At the GGA-PBEsol level, Ti3Au3Zn3Al2Ga (P-1) shows a V/N of 15.3 Å³/atom.

At the r²SCAN level, Hf3RhPd2Al3 (P-62m) shows a V/N of 17.2 Å³/atom.

At the GGA-PBEsol level, Cu2HgSnSe2S2 (Fmm2) shows a V/N of 22.6 Å³/atom.

At the PET-MAD-S 1.6 (machine-learned potential) level, Zr4CN3 (P-3m1) shows a V/N of 12.3 Å³/atom.